DFT results

rock-salt InN, -0.8% uniaxial strain along [001] by PBE => softest optical mode frequency at q = 0 (negative if unstable) 239.1 cm^-1
rhombohedral Au5Ga in R32, No. 155 by MACE-MPA-0 (machine-learned potential) => softest optical mode frequency at q = 0 (negative if unstable) 14.15 cm^-1
rhombohedral InGaSeTe in R3m, No. 160, -2% biaxial strain in the (0001) plane by SevenNet-0+D3(BJ) (machine-learned potential) => softest optical mode frequency at q = 0 (negative if unstable) 28.08 cm^-1
In2Te2S in R-3m by LDA => softest optical mode frequency at q = 0 (negative if unstable) -90.50 cm^-1
tetragonal NiAg3 in P4/mmm, No. 123, -1% uniaxial strain along [110] by MACE-MPA-0 (machine-learned potential) => softest optical mode frequency at q = 0 (negative if unstable) 76.27 cm^-1
In3AlP2Bi2 in R3m by SevenNet-l3i5 (machine-learned potential) => softest optical mode frequency at q = 0 (negative if unstable) 20.18 cm^-1
fluorite-type CoSi2 in Fm-3m, No. 225, -2.25% biaxial strain in the (111) plane, other dimensions held by GFN1-xTB (tight binding) => softest optical mode frequency at q = 0 (negative if unstable) 350.2 cm^-1
AlC in P63/mmc by PBE => softest optical mode frequency at q = 0 (negative if unstable) 145.5 cm^-1
monoclinic K2WO4 in C2/m, No. 12, +1.6% biaxial strain in the (001) plane, other dimensions held by PET-OMAD-S (machine-learned potential) => softest optical mode frequency at q = 0 (negative if unstable) 22.66 cm^-1
orthorhombic Ni2InSb in Immm, No. 71, at 4 GPa by PET-OMat-S (machine-learned potential) => softest optical mode frequency at q = 0 (negative if unstable) 73.90 cm^-1
MnFePd3Ni3 in P-4m2 by SevenNet-0 (machine-learned potential) => softest optical mode frequency at q = 0 (negative if unstable) 14.82 cm^-1
trigonal MgIn2HfO6 in P-3m1, No. 164, +1.5% uniaxial strain along [11-20] by PBEsol => softest optical mode frequency at q = 0 (negative if unstable) 64.89 cm^-1, mean clamped-ion dielectric constant 4.899, directionally averaged long-wavelength refractive index 2.213
trigonal LuGaO3 in P3m1, No. 156 by PBEsol => softest optical mode frequency at q = 0 (negative if unstable) 88.34 cm^-1, mean clamped-ion dielectric constant 4.640, directionally averaged long-wavelength refractive index 2.154
cubic VCoSi in F-43m, No. 216 by PBE => softest optical mode frequency at q = 0 (negative if unstable) 296.5 cm^-1
SiCl3 in C2/m by LDA => softest optical mode frequency at q = 0 (negative if unstable) 32.96 cm^-1
trigonal ordered Cd0.25Zn0.75O in P3m1, No. 156 by MACE-MPA-0 (machine-learned potential) => softest optical mode frequency at q = 0 (negative if unstable) 47.26 cm^-1
anatase (TiO2), +2% uniaxial strain along [110] by GFN1-xTB (tight binding) => softest optical mode frequency at q = 0 (negative if unstable) -33.18 cm^-1
rhombohedral ordered KCl0.5Br0.5 in R-3m, No. 166, -3% biaxial strain in the (0001) plane, other dimensions held by vdW-DF2 => softest optical mode frequency at q = 0 (negative if unstable) 99.96 cm^-1
cubic Zr3N4 in Fd-3m, No. 227 by PBE => softest optical mode frequency at q = 0 (negative if unstable) 71.55 cm^-1, Δn (n_e − n_o) 0.000
monoclinic Ga3PAs2 in Cm, No. 8, +1% uniaxial strain along [010] by MACE-MPA-0 (machine-learned potential) => softest optical mode frequency at q = 0 (negative if unstable) 68.80 cm^-1
VSi4C4Sn in P3m1 by PET-OMat-S (machine-learned potential) => softest optical mode frequency at q = 0 (negative if unstable) -43.39 cm^-1
TiSi5N8 in F-43m by PET-OMAD-S (machine-learned potential) => softest optical mode frequency at q = 0 (negative if unstable) 274.8 cm^-1
monoclinic Ga5AlPSb5 in Cm, No. 8 by SevenNet-0 (machine-learned potential) => softest optical mode frequency at q = 0 (negative if unstable) 47.66 cm^-1
tetragonal MoAl2 in P4/mmm, No. 123 by PET-OMat-S (machine-learned potential) => softest optical mode frequency at q = 0 (negative if unstable) 156.5 cm^-1